[transition-state theory on r2SCAN+rVV10] clean Ru(0001) surface, tetrakis(dimethylamido)hafnium adsorbed on a full inhibitor layer of methoxytrimethylsilane (bound by SiMe3(OMe) → SiC4H11O* + ½ H2; 2.5 per nm²), less one molecule per cell,, cell footprint 1.57 nm² (remark: not checked against measurements; with estimated vibrations): Arrhenius desorption activation energy of the intact molecule at 250 °C = 1.75 eV, log10 of the pre-exponential factor for molecular desorption in s⁻¹ at 250 °C = 23.6, base-10 logarithm of the rate constant for desorption of the intact molecule in s⁻¹ at 150 °C = 2.7, base-10 logarithm of the rate constant for desorption of the intact molecule in s⁻¹ at 250 °C = 6.7, base-10 logarithm of the rate constant for desorption of the intact molecule in s⁻¹ at 350 °C = 9.4
[transition-state theory on ωB97M-V//r2SCAN+rVV10] non-crystalline Al2O3 with 7.2 surface OH groups per square nanometer, trimethylaluminium adsorbed on a full inhibitor layer of (dimethylamino)trimethylsilane (bound by SiMe3(NMe2) + H* → SiC3H9* + C2H7N; 2.7 per nm²), less one molecule per cell,, cell footprint 1.11 nm² (remark: not checked against measurements; one patch of a glass that a learned potential made; the slab has a lower form; with estimated vibrations): Arrhenius desorption activation energy of the intact molecule at 250 °C = 1.79 eV, base-10 logarithm of the rate constant for desorption of the intact molecule in s⁻¹ at 150 °C = -2.3, base-10 logarithm of the rate constant for desorption of the intact molecule in s⁻¹ at 250 °C = 1.7, base-10 logarithm of the rate constant for desorption of the intact molecule in s⁻¹ at 350 °C = 4.5
[transition-state theory on rev-vdW-DF2//r2SCAN+rVV10] non-crystalline SiO2 with 4.1 surface OH groups per square nanometer, HfCl4 adsorbed on a full inhibitor layer of 2,2,6,6-tetramethyl-3,5-heptanedione (enol) (bound by Hthd + OH* → C11H19O2* + H2O; 1.4 per nm²), cell footprint 1.45 nm² (remark: not checked against measurements; one patch of a glass that a learned potential made; the reference layer relaxed to a lower form; the slab has a lower form; with estimated vibrations): Arrhenius desorption activation energy of the intact molecule at 250 °C = 0.81 eV, base-10 logarithm of the rate constant for desorption of the intact molecule in s⁻¹ at 150 °C = 8.5, base-10 logarithm of the rate constant for desorption of the intact molecule in s⁻¹ at 250 °C = 10.4, base-10 logarithm of the rate constant for desorption of the intact molecule in s⁻¹ at 350 °C = 11.6
[transition-state theory on r2SCAN+rVV10] amorphous Si3N4 with 4.3 NH2 and 4.3 NH per nm², bis(cyclopentadienyl)cobalt adsorbed, 1.16 nm² cell (remark: not checked against measurements; one patch of a glass that a learned potential made; the slab has a lower form): Arrhenius desorption activation energy of the intact molecule at 250 °C = 0.62 eV, log10 of the pre-exponential factor for molecular desorption in s⁻¹ at 250 °C = 16.9, base-10 logarithm of the rate constant for desorption of the intact molecule in s⁻¹ at 150 °C = 9.4, base-10 logarithm of the rate constant for desorption of the intact molecule in s⁻¹ at 250 °C = 10.9, base-10 logarithm of the rate constant for desorption of the intact molecule in s⁻¹ at 350 °C = 11.8, base-10 logarithm of the rate constant for desorption of the intact molecule in s⁻¹ at 450 °C = 12.5
[transition-state theory on rev-vdW-DF2//r2SCAN+rVV10] TiN(100) (clean surface), bis(ethylcyclopentadienyl)ruthenium adsorbed, cell footprint 1.16 nm² (remark: not checked against measurements; its electronic state is in doubt): Arrhenius desorption activation energy of the intact molecule at 250 °C = 0.78 eV, base-10 logarithm of the rate constant for desorption of the intact molecule in s⁻¹ at 150 °C = 8.6, base-10 logarithm of the rate constant for desorption of the intact molecule in s⁻¹ at 250 °C = 10.4, base-10 logarithm of the rate constant for desorption of the intact molecule in s⁻¹ at 350 °C = 11.6, base-10 logarithm of the rate constant for desorption of the intact molecule in s⁻¹ at 450 °C = 12.4
[transition-state theory on r2SCAN+rVV10] non-crystalline HfO2 with 6.7 surface OH groups per square nanometer, trichloro(cyclopentadienyl)hafnium adsorbed on a full inhibitor layer of (dimethylamino)trimethylsilane (bound by SiMe3(NMe2) + H* → SiC3H9* + C2H7N; 2.5 per nm²), cell footprint 1.19 nm² (remark: not checked against measurements; one patch of a glass that a learned potential made; with estimated vibrations): Arrhenius desorption activation energy of the intact molecule at 250 °C = 0.64 eV, log10 of the pre-exponential factor for molecular desorption in s⁻¹ at 250 °C = 17.8, base-10 logarithm of the rate constant for desorption of the intact molecule in s⁻¹ at 150 °C = 10.1, base-10 logarithm of the rate constant for desorption of the intact molecule in s⁻¹ at 250 °C = 11.6, base-10 logarithm of the rate constant for desorption of the intact molecule in s⁻¹ at 350 °C = 12.5
[transition-state theory on r2SCAN+rVV10] bare Cu(111), MoO2Cl2 adsorbed, 0.88 nm² cell: Arrhenius desorption activation energy of the intact molecule at 250 °C = 1.35 eV, log10 of the pre-exponential factor for molecular desorption in s⁻¹ at 250 °C = 16.7, base-10 logarithm of the rate constant for desorption of the intact molecule in s⁻¹ at 150 °C = 0.6, base-10 logarithm of the rate constant for desorption of the intact molecule in s⁻¹ at 250 °C = 3.7, base-10 logarithm of the rate constant for desorption of the intact molecule in s⁻¹ at 350 °C = 5.8, base-10 logarithm of the rate constant for desorption of the intact molecule in s⁻¹ at 450 °C = 7.2
[transition-state theory on optB88-vdW//r2SCAN+rVV10] bare W(110), NH3 adsorbed on a full inhibitor layer of acetic acid (bound by AcOH → C2H3O2* + ½ H2; 7.4 per nm²), 1.48 nm² cell (remark: r2SCAN+rVV10 missed its lab check on layers' densities and losses): Arrhenius desorption activation energy of the intact molecule at 250 °C = 0.09 eV, base-10 logarithm of the rate constant for desorption of the intact molecule in s⁻¹ at 150 °C = 12.3, base-10 logarithm of the rate constant for desorption of the intact molecule in s⁻¹ at 250 °C = 12.5, base-10 logarithm of the rate constant for desorption of the intact molecule in s⁻¹ at 350 °C = 12.6, base-10 logarithm of the rate constant for desorption of the intact molecule in s⁻¹ at 450 °C = 12.7
[transition-state theory on r2SCAN+rVV10] clean Mo(110) surface, MoO2Cl2 adsorbed on a full inhibitor layer of phenol (bound by phenol → C6H5O* + ½ H2; 2.6 per nm²), cell footprint 1.54 nm² (remark: not checked against measurements; with estimated vibrations): Arrhenius desorption activation energy of the intact molecule at 400 °C = 0.97 eV, log10 of the pre-exponential factor for molecular desorption in s⁻¹ at 400 °C = 18.2, base-10 logarithm of the rate constant for desorption of the intact molecule in s⁻¹ at 250 °C = 8.8, base-10 logarithm of the rate constant for desorption of the intact molecule in s⁻¹ at 400 °C = 10.9, base-10 logarithm of the rate constant for desorption of the intact molecule in s⁻¹ at 550 °C = 12.2